1. Sc-Fe compound Sc5Fe (C2/m): r²SCAN smallest interatomic separation 2.626 Å
2. BSe (Fmm2): GW (G₀W₀@r2SCAN) calculated lowest direct bandgap 4.305 eV
3. ordered Sn1.5Si1.5N4 (Imm2): GGA-PBEsol CBM effective mass 0.26 m_e
4. TbRuGa3 (Pm-3m), Ag substituting for Ru, 1 in 6: optPBE-vdW (remark: doubtful) total spin moment per cell 34.57 Bohr magnetons
5. heazlewoodite-type Ni3Se2 (10-10), 5.1 Å slab: DFT-LDA work function φ 4.89 eV
6. platinum telluride PtTe5 (P2/m), (100)-oriented surface, 10.2 Å slab: GGA-PBEsol work function φ 4.68 eV
7. Ca-Pt-Au compound Ca3Pt2Au (Cmmm), (100)-oriented surface, 9.8 Å slab: optPBE-vdW electronic density of states near the Fermi level (within about 0.2 eV) 0.320 states/eV per atom
8. WCoPt2 (I4/mmm), (100) surface, 5.7 Å film: BEEF-vdW net magnetization 0.47 Bohr magnetons per atom
9. Cs2N3Br (P4/mbm), neutral N vacancy (V_N) (2-fold site), 24-atom supercell: r²SCAN total spin moment per cell 1 Bohr magnetons, max. atomic spin moment ms 0.187 Bohr magnetons
10. In2GaAlAs4 (R3m), neutral Al-on-In antisite (site 1 of 2), 32-atom cell, from the pure elements: r²SCAN ΔEf -0.55 eV
11. Nb-Mo-Pt compound NbMoPt4 (Pmmm): GGA-PBEsol V/N 15.2 Å^3/atom
12. GdPdSb2 (P4/nmm), (101) surface, 8.0 Å film: GGA-PBEsol electronic density of states near the Fermi level (within about 0.2 eV) 0.751 states/eV per atom, spin polarisation in the vicinity of the Fermi level -20.96 %, max. atomic spin moment ms 6.945 Bohr magnetons